orthorhombic Na$_2$LiTaNb$_2$O$_6$ (Cmcm) by r2SCAN meta-GGA → phonon mean free path at which the normalized cumulative κ$_L$ reaches 0.5 (BTE with r2SCAN, T = 300 K) 40.1 nm, isotope-pure κ$_{ph}$ at room temperature, averaged over directions (BTE, r2SCAN) 12.70 W m-1 K-1, 4ph scattering rate Γ$_{4ph}$ normalised by the total rate for heat-carrying modes at room temperature (BTE with r2SCAN force constants) 5.8 %